DFT results

Boltzmann equation in r2SCAN+rVV10 predicts that Pb7Bi4Te13 in P-1 (temperature: 300) has a κ_l,avg (300 K, phonon BTE, r2SCAN) of 0.65 W/mK, a worst-direction phonon thermal conductivity k_ph at 300 K (Boltzmann transport, r2SCAN) of 0.59 W/mK, a lattice thermal conductivity anisotropy ratio κ_max/κ_min at 300 K (BTE, r2SCAN) of 1.25, a ⟨Γ/ω⟩ (phonon BTE, r2SCAN, 300 K) of 5.05 % and an off-diagonal fraction κ_OD/κ_L at 300 K (BTE, r2SCAN) of 36.67 %. Boltzmann equation in r2SCAN gives Sr3CaCo4N4 in Pmmm (temperature: 300) (remark: without scattering by spins) a κ_l,avg (300 K, phonon BTE, r2SCAN) of 27.19 W/mK, a r2SCAN phonon thermal conductivity κ_ph in the direction of poorest heat conduction at 300 K of 7.69 W/mK and a r2SCAN anisotropy ratio (max/min) of the lattice thermal conductivity κ_L at 300 K of 8.5. Boltzmann equation in r2SCAN+rVV10 gives ordered Mg0.25Cd0.75Sb2 in C222 (temperature: 300) a κ_l,avg (300 K, phonon BTE, r2SCAN) of 1.44 W/mK, a worst-direction phonon thermal conductivity k_ph at 300 K (Boltzmann transport, r2SCAN) of 1.12 W/mK, a lattice thermal conductivity anisotropy ratio κ_max/κ_min at 300 K (BTE, r2SCAN) of 1.67, a ⟨Γ/ω⟩ (phonon BTE, r2SCAN, 300 K) of 2.38 % and an off-diagonal fraction κ_OD/κ_L at 300 K (BTE, r2SCAN) of 6.74 %. Boltzmann equation in r2SCAN predicts that Cu3VTe4 in P-43m (temperature: 300) has a κ_l,avg (300 K, phonon BTE, r2SCAN) of 6.45 W/mK, a worst-direction phonon thermal conductivity k_ph at 300 K (Boltzmann transport, r2SCAN) of 6.45 W/mK, a lattice thermal conductivity anisotropy ratio κ_max/κ_min at 300 K (BTE, r2SCAN) of 1.00, a ⟨Γ/ω⟩ (phonon BTE, r2SCAN, 300 K) of 0.80 % and an off-diagonal fraction κ_OD/κ_L at 300 K (BTE, r2SCAN) of 0.78 %. Boltzmann equation in r2SCAN+rVV10 predicts that Tl2InAlTe4 in P4/nbm (temperature: 300) has a κ_l,avg (300 K, phonon BTE, r2SCAN) of 0.38 W/mK, a worst-direction phonon thermal conductivity k_ph at 300 K (Boltzmann transport, r2SCAN) of 0.23 W/mK, a lattice thermal conductivity anisotropy ratio κ_max/κ_min at 300 K (BTE, r2SCAN) of 2.93, a ⟨Γ/ω⟩ (phonon BTE, r2SCAN, 300 K) of 7.52 % and an off-diagonal fraction κ_OD/κ_L at 300 K (BTE, r2SCAN) of 21.64 %. Boltzmann equation in r2SCAN+rVV10 gives CuCdAuSiTe4 in I-4 (temperature: 300) a κ_l,avg (300 K, phonon BTE, r2SCAN) of 0.68 W/mK, a worst-direction phonon thermal conductivity k_ph at 300 K (Boltzmann transport, r2SCAN) of 0.64 W/mK, a lattice thermal conductivity anisotropy ratio κ_max/κ_min at 300 K (BTE, r2SCAN) of 1.09, a ⟨Γ/ω⟩ (phonon BTE, r2SCAN, 300 K) of 5.44 % and an off-diagonal fraction κ_OD/κ_L at 300 K (BTE, r2SCAN) of 15.75 %. Boltzmann equation in r2SCAN gives BeGe2O5 in Pnnm (temperature: 300) a κ_l,avg (300 K, phonon BTE, r2SCAN) of 18.11 W/mK, a r2SCAN phonon thermal conductivity κ_ph in the direction of poorest heat conduction at 300 K of 15.0 W/mK, a lattice thermal conductivity anisotropy ratio κ_max/κ_min at 300 K (BTE, r2SCAN) of 1.39, a ⟨Γ/ω⟩ (phonon BTE, r2SCAN, 300 K) of 1.04 % and an off-diagonal fraction κ_OD/κ_L at 300 K (BTE, r2SCAN) of 2.65 %. Boltzmann equation in r2SCAN+rVV10 predicts that RaCu2SnTe4 in P3121 (temperature: 300) has a κ_l,avg (300 K, phonon BTE, r2SCAN) of 0.77 W/mK, a worst-direction phonon thermal conductivity k_ph at 300 K (Boltzmann transport, r2SCAN) of 0.75 W/mK, a lattice thermal conductivity anisotropy ratio κ_max/κ_min at 300 K (BTE, r2SCAN) of 1.09, a ⟨Γ/ω⟩ (phonon BTE, r2SCAN, 300 K) of 3.36 % and an off-diagonal fraction κ_OD/κ_L at 300 K (BTE, r2SCAN) of 18.06 %. Boltzmann equation in r2SCAN+rVV10 gives CsNaSn2Sb2 in P3m1 (temperature: 300) a κ_l,avg (300 K, phonon BTE, r2SCAN) of 0.92 W/mK, a worst-direction phonon thermal conductivity k_ph at 300 K (Boltzmann transport, r2SCAN) of 0.66 W/mK, a lattice thermal conductivity anisotropy ratio κ_max/κ_min at 300 K (BTE, r2SCAN) of 1.60, a ⟨Γ/ω⟩ (phonon BTE, r2SCAN, 300 K) of 4.03 % and an off-diagonal fraction κ_OD/κ_L at 300 K (BTE, r2SCAN) of 8.89 %. Boltzmann equation in r2SCAN+rVV10 predicts that NaGaSb4 in Pnma (temperature: 300) has a κ_l,avg (300 K, phonon BTE, r2SCAN) of 0.81 W/mK, a worst-direction phonon thermal conductivity k_ph at 300 K (Boltzmann transport, r2SCAN) of 0.48 W/mK, a lattice thermal conductivity anisotropy ratio κ_max/κ_min at 300 K (BTE, r2SCAN) of 3.07, a ⟨Γ/ω⟩ (phonon BTE, r2SCAN, 300 K) of 3.92 % and an off-diagonal fraction κ_OD/κ_L at 300 K (BTE, r2SCAN) of 14.05 %. Boltzmann equation in r2SCAN gives ScTi(BO3)2 in P21/c (temperature: 300, grain: 20) (remark: without scattering by spins) a κ_l,avg (300 K, phonon BTE, r2SCAN) of 15.43 W/mK, a worst-direction phonon thermal conductivity k_ph at 300 K (Boltzmann transport, r2SCAN) of 14.09 W/mK, a lattice thermal conductivity anisotropy ratio κ_max/κ_min at 300 K (BTE, r2SCAN) of 1.15 and an isotropically averaged lattice contribution to the thermal conductivity for a crystallite size of 20 nm at 300 K (DFT, r2SCAN) of 6.7 W/mK. Boltzmann equation in r2SCAN predicts that ZrSiO4 in Cmcm (temperature: 300) has a κ_l,avg (300 K, phonon BTE, r2SCAN) of 6.51 W/mK, a r2SCAN phonon thermal conductivity κ_ph in the direction of poorest heat conduction at 300 K of 3.84 W/mK, a r2SCAN anisotropy ratio (max/min) of the lattice thermal conductivity κ_L at 300 K of 2.1, a mean relative phonon linewidth at 300 K (r2SCAN) of 2.5 % and an off-diagonal fraction κ_OD/κ_L at 300 K (BTE, r2SCAN) of 5.22 %. When ZrSiO4 (zircon, I41/amd) is measured, the thermal conductivity is 5.02 W/(m K) (ceramic, 298 K). Boltzmann equation in r2SCAN+rVV10 predicts that Au2SbAsTe2 in P21/c (temperature: 300) has a κ_l,avg (300 K, phonon BTE, r2SCAN) of 2.54 W/mK, a worst-direction phonon thermal conductivity k_ph at 300 K (Boltzmann transport, r2SCAN) of 1.32 W/mK, a lattice thermal conductivity anisotropy ratio κ_max/κ_min at 300 K (BTE, r2SCAN) of 2.75, a ⟨Γ/ω⟩ (phonon BTE, r2SCAN, 300 K) of 1.09 % and an off-diagonal fraction κ_OD/κ_L at 300 K (BTE, r2SCAN) of 3.42 %. Boltzmann equation in r2SCAN gives Mg6Zn2NiO9 in P-3m1 (temperature: 300, grain: 20) (remark: without scattering by spins) a κ_l,avg (300 K, phonon BTE, r2SCAN) of 11.13 W/mK, a worst-direction phonon thermal conductivity k_ph at 300 K (Boltzmann transport, r2SCAN) of 6.82 W/mK, a lattice thermal conductivity anisotropy ratio κ_max/κ_min at 300 K (BTE, r2SCAN) of 1.95 and an isotropically averaged lattice contribution to the thermal conductivity for a crystallite size of 20 nm at 300 K (DFT, r2SCAN) of 6.5 W/mK. Boltzmann equation in r2SCAN gives ZrSnO4 in Cmmm (temperature: 300) a κ_l,avg (300 K, phonon BTE, r2SCAN) of 29.45 W/mK, a r2SCAN phonon thermal conductivity κ_ph in the direction of poorest heat conduction at 300 K of 23.7 W/mK, a lattice thermal conductivity anisotropy ratio κ_max/κ_min at 300 K (BTE, r2SCAN) of 1.66, a ⟨Γ/ω⟩ (phonon BTE, r2SCAN, 300 K) of 1.28 % and an off-diagonal fraction κ_OD/κ_L at 300 K (BTE, r2SCAN) of 1.14 %. Boltzmann equation in r2SCAN gives calcite-type GaBO3 in R-3c (temperature: 300) a κ_l,avg (300 K, phonon BTE, r2SCAN) of 17.24 W/mK, a worst-direction phonon thermal conductivity k_ph at 300 K (Boltzmann transport, r2SCAN) of 17.10 W/mK, a lattice thermal conductivity anisotropy ratio κ_max/κ_min at 300 K (BTE, r2SCAN) of 1.03, a ⟨Γ/ω⟩ (phonon BTE, r2SCAN, 300 K) of 1.08 % and an off-diagonal fraction κ_OD/κ_L at 300 K (BTE, r2SCAN) of 2.09 %.